DFT results

At the r2SCAN meta-GGA level, Lu_Hf in baddeleyite-type HfO2 (net charge -1 e) shows a Bader charge of one Hf atom 3.5 Å from the defect center of 2.65 e, a Bader charge of one O atom 3.6 Å from the defect center of -1.30 e and a Bader charge of one O atom 4.5 Å from the defect center of -1.36 e.